First-principles data

When ordered Hf0.75Zr0.25N (space group Pm-3m, cubic) is calculated with r²SCAN, the D(E) averaged from about 0.2 eV below to about 0.2 eV above EF is 0.306 states/eV per atom. When CSi9 (space group I-4) (+4.5% shear strain between [100] and [001]) is calculated with GFN1-xTB (tight binding), the calculated lowest direct bandgap is 0.893 eV. We ran rSCAN on a sheet of ordered MoSe1.5Te0.5 (remark: doubtful) and found that its E_vac − E_CBM is 4.3 eV. We ran MS2 on HgZnSiTe4 (space group I-4, tetragonal) (remark: doubtful) and found that its direction-averaged hole mass mh (harmonic mean) is 0.253 mₑ.